Task: estimate the ωB97M(2)//PBE0-D3(BJ) result for the gas-phase reaction La(tBu)Cl2 → LaCl2 + tBu (remark: not checked against measurements).
Answer: bond dissociation enthalpy at 298 K 248.7 kJ mol⁻¹

Q: What does ωB97M-V//PBE0-D3(BJ) give for the gas-phase reaction GeFCl3 → GeCl3 + F?
A: The bond dissociation enthalpy at 298 K is 493.7 kJ mol⁻¹, the G(products) − G(reactants) at 298 K and 1 bar is 450 kJ mol⁻¹, the G(products) − G(reactants) at 500 K and 1 bar is 421 kJ mol⁻¹ and the G(products) − G(reactants) at 700 K and 1 bar is 391 kJ mol⁻¹.

Q: What does ωB97M-V//PBE0-D3(BJ) give for the gas-phase reaction WCl4(NH2)2 → WCl4(NH2) + NH2 (remark: not checked against measurements; unsure, as CCSD(T) disagrees)?
A: The bond dissociation enthalpy at 298 K is 192.2 kJ mol⁻¹, the G(products) − G(reactants) at 298 K and 1 bar is 139 kJ mol⁻¹, the G(products) − G(reactants) at 500 K and 1 bar is 102 kJ mol⁻¹ and the G(products) − G(reactants) at 700 K and 1 bar is 66 kJ mol⁻¹.

Q: What does PBE0-D3(BJ) give for the gas-phase reaction Zr(NH2)2(NMe2)2 → Zr(NH2)(NMe2)2 + NH2 (remark: not checked against measurements)?
A: The bond dissociation enthalpy at 298 K is 398.6 kJ mol⁻¹ and the ΔrS(298 K, 1 bar) is 149 J/(mol K).